r²SCAN+rVV10 predicts that amorphous Al54Y31Si15 oxide (remark: a learned potential made the glass; this method failed its lab check; its conductivities tend to be low) has a Allen-Feldman thermal conductivity at 300 K of 0.984 W/(m K) and a thermal diffusivity at 300 K of 0.429 mm²/s.
r²SCAN+rVV10 gives amorphous Pb29Zn17La10Te44 oxide (remark: a learned potential made the glass; this method failed its lab check; its conductivities tend to be low) a Allen-Feldman thermal conductivity at 300 K of 0.410 W/(m K) and a thermal diffusivity at 300 K of 0.206 mm²/s.
r²SCAN+rVV10 gives amorphous Al0.41Si0.32Ba0.27O1.13N0.26 (remark: a learned potential made the glass; this method failed its lab check; its conductivities tend to be low) a Allen-Feldman thermal conductivity at 300 K of 0.697 W/(m K) and a thermal diffusivity at 300 K of 0.370 mm²/s.
r²SCAN+rVV10 gives amorphous 50.4CaO·27.3Al2O3·9.2BaO·2.2Y2O3·4.8B2O3·6.2MgO (remark: a learned potential made the glass; this method failed its lab check; its conductivities tend to be low) a Allen-Feldman thermal conductivity at 300 K of 0.896 W/(m K) and a thermal diffusivity at 300 K of 0.410 mm²/s.